DFT results

With r²SCAN + T-matrix and Boltzmann transport, we obtain for a substitutional La impurity at the Ga site (La_Ga) in gallium mononitride (GaN) (charge +1, 1 unpaired electron, no free-carrier scattering, 1e20 defects/cm³) (remark: this method missed its lab check on dopants that give free carriers; the defect's scattering is probably a little low; leaves out scattering by the defect's spin or reorientation; rough, as its electronic state depends on the k-points; sensitive to a small gap between the defect's levels) a mode-averaged phonon-defect scattering rate at 1 THz with only the interatomic force constants (IFCs) perturbed of 1.0 ns⁻¹, a mode-averaged phonon-defect scattering rate at 1.5 THz with only the interatomic force constants (IFCs) perturbed of 13 ns⁻¹, a mode-averaged phonon-defect scattering rate at 2 THz with only the interatomic force constants (IFCs) perturbed of 200 ns⁻¹, a mode-averaged phonon-defect scattering rate at 3 THz with only the interatomic force constants (IFCs) perturbed of 140 ns⁻¹, a mode-averaged phonon-defect scattering rate at 4 THz with only the interatomic force constants (IFCs) perturbed of 69 ns⁻¹ and a mode-averaged phonon-defect scattering rate at 6 THz with only the interatomic force constants (IFCs) perturbed of 57 ns⁻¹. Calculations on a substitutional C impurity at the In site (C_In) in indium monophosphide (InP) (charge -1, C relaxed off the site, no free-carrier scattering, 1e20 defects/cm³) with PBEsol (partly with r²SCAN force constants) + T-matrix and Boltzmann transport (remark: the same calculation in r2SCAN missed its lab check on dopants that give free carriers; the defect's scattering is probably a little low; rough, as its electronic state depends on the k-points; the force constants are rough) yield a mode-averaged phonon-defect scattering rate at 0.5 THz with only the interatomic force constants (IFCs) perturbed of 0.15 ns⁻¹, a mode-averaged phonon-defect scattering rate at 1 THz with only the interatomic force constants (IFCs) perturbed of 5.4 ns⁻¹, a mode-averaged phonon-defect scattering rate at 1.5 THz with only the interatomic force constants (IFCs) perturbed of 80 ns⁻¹, a mode-averaged phonon-defect scattering rate at 2 THz with only the interatomic force constants (IFCs) perturbed of 88 ns⁻¹ and a mode-averaged phonon-defect scattering rate at 3 THz with only the interatomic force constants (IFCs) perturbed of 180 ns⁻¹. With HSE06 (partly with r²SCAN force constants) + T-matrix and Boltzmann transport, we obtain for interstitial Mg in rutile SnO2 in P42/mnm (charge +2, no free-carrier scattering, 1e20 defects/cm³) (remark: the same calculation in r2SCAN missed its lab check on dopants that give free carriers; the defect's scattering is probably a little low) a mode-averaged phonon-defect scattering rate at 1.5 THz with only the interatomic force constants (IFCs) perturbed of 2.2 ns⁻¹, a mode-averaged phonon-defect scattering rate at 2 THz with only the interatomic force constants (IFCs) perturbed of 8.9 ns⁻¹, a mode-averaged phonon-defect scattering rate at 3 THz with only the interatomic force constants (IFCs) perturbed of 70 ns⁻¹, a mode-averaged phonon-defect scattering rate at 4 THz with only the interatomic force constants (IFCs) perturbed of 87 ns⁻¹, a mode-averaged phonon-defect scattering rate at 6 THz with only the interatomic force constants (IFCs) perturbed of 110 ns⁻¹ and a mode-averaged phonon-defect scattering rate at 8 THz with only the interatomic force constants (IFCs) perturbed of 120 ns⁻¹. Calculations on a substitutional C impurity at the O site (C_O) in argutite (germanium(IV) oxide) (charge -1, 1 unpaired electron, no free-carrier scattering, 1e20 defects/cm³) with r²SCAN + T-matrix and Boltzmann transport (remark: this method missed its lab check on dopants that give free carriers; the defect's scattering is probably a little low; leaves out scattering by the defect's spin or reorientation) yield a mode-averaged phonon-defect scattering rate at 1.5 THz with only the interatomic force constants (IFCs) perturbed of 0.092 ns⁻¹, a mode-averaged phonon-defect scattering rate at 2 THz with only the interatomic force constants (IFCs) perturbed of 0.27 ns⁻¹, a mode-averaged phonon-defect scattering rate at 3 THz with only the interatomic force constants (IFCs) perturbed of 1.5 ns⁻¹, a mode-averaged phonon-defect scattering rate at 4 THz with only the interatomic force constants (IFCs) perturbed of 10 ns⁻¹, a mode-averaged phonon-defect scattering rate at 6 THz with only the interatomic force constants (IFCs) perturbed of 50 ns⁻¹ and a mode-averaged phonon-defect scattering rate at 8 THz with only the interatomic force constants (IFCs) perturbed of 33 ns⁻¹. Calculations on a substitutional Na impurity at the In site (Na_In) in cubic diindium trioxide (C2-symmetric In site, charge -2, no free-carrier scattering, 1e20 defects/cm³) with r²SCAN + T-matrix and Boltzmann transport (remark: this method missed its lab check on dopants that give free carriers; the defect's scattering is probably a little low; the change in the bonds probably reaches beyond the atoms calculated) yield a mode-averaged phonon-defect scattering rate at 0.5 THz with only the interatomic force constants (IFCs) perturbed of 0.017 ns⁻¹, a mode-averaged phonon-defect scattering rate at 1 THz with only the interatomic force constants (IFCs) perturbed of 0.29 ns⁻¹, a mode-averaged phonon-defect scattering rate at 1.5 THz with only the interatomic force constants (IFCs) perturbed of 1.8 ns⁻¹, a mode-averaged phonon-defect scattering rate at 2 THz with only the interatomic force constants (IFCs) perturbed of 11 ns⁻¹, a mode-averaged phonon-defect scattering rate at 3 THz with only the interatomic force constants (IFCs) perturbed of 65 ns⁻¹ and a mode-averaged phonon-defect scattering rate at 4 THz with only the interatomic force constants (IFCs) perturbed of 78 ns⁻¹. Calculations on a substitutional Sb impurity at the Ga site (Sb_Ga) in IGZO (ZnInGaO4) in No. 160 (ordered model, neutral, 1e20 defects/cm³) with r²SCAN + T-matrix and Boltzmann transport (remark: this method missed its lab check; the real, disordered material conducts heat much less well; rough, as an atom is too loosely held to be harmonic) yield a mode-averaged phonon-defect scattering rate at 0.5 THz with only the interatomic force constants (IFCs) perturbed of 0.55 ns⁻¹, a mode-averaged phonon-defect scattering rate at 1 THz with only the interatomic force constants (IFCs) perturbed of 220 ns⁻¹ and a mode-averaged phonon-defect scattering rate at 1.5 THz with only the interatomic force constants (IFCs) perturbed of 32 ns⁻¹. With PBEsol (partly with r²SCAN force constants) + T-matrix and Boltzmann transport, we obtain for Ge on Al's site in AlSb in F-43m (charge -1, Ge relaxed off the site, like an interstitial beside a vacancy, no free-carrier scattering, 1e20 defects/cm³) (remark: the same calculation in r2SCAN missed its lab check on dopants that give free carriers; the defect's scattering is probably a little low; from a small supercell, whose images affect the defect strongly) a mode-averaged phonon-defect scattering rate at 0.5 THz with only the interatomic force constants (IFCs) perturbed of 0.17 ns⁻¹, a mode-averaged phonon-defect scattering rate at 1 THz with only the interatomic force constants (IFCs) perturbed of 6.7 ns⁻¹, a mode-averaged phonon-defect scattering rate at 1.5 THz with only the interatomic force constants (IFCs) perturbed of 90 ns⁻¹, a mode-averaged phonon-defect scattering rate at 2 THz with only the interatomic force constants (IFCs) perturbed of 86 ns⁻¹ and a mode-averaged phonon-defect scattering rate at 3 THz with only the interatomic force constants (IFCs) perturbed of 73 ns⁻¹. Calculations on a substitutional Co impurity at the Ge site (Co_Ge) in zinc-blende GeSi (ordered model, neutral, 1 unpaired electron, 1e20 defects/cm³) with HSE06 (partly with r²SCAN force constants) + T-matrix and Boltzmann transport (remark: the same calculation in r2SCAN missed its lab check; leaves out scattering by the defect's spin or reorientation; rough, as its electronic state depends on the k-points; the real, disordered material conducts heat much less well) yield a mode-averaged phonon-defect scattering rate at 0.5 THz with only the interatomic force constants (IFCs) perturbed of 0.29 ns⁻¹, a mode-averaged phonon-defect scattering rate at 1 THz with only the interatomic force constants (IFCs) perturbed of 8.1 ns⁻¹, a mode-averaged phonon-defect scattering rate at 1.5 THz with only the interatomic force constants (IFCs) perturbed of 180 ns⁻¹, a mode-averaged phonon-defect scattering rate at 2 THz with only the interatomic force constants (IFCs) perturbed of 180 ns⁻¹, a mode-averaged phonon-defect scattering rate at 3 THz with only the interatomic force constants (IFCs) perturbed of 76 ns⁻¹ and a mode-averaged phonon-defect scattering rate at 4 THz with only the interatomic force constants (IFCs) perturbed of 70 ns⁻¹.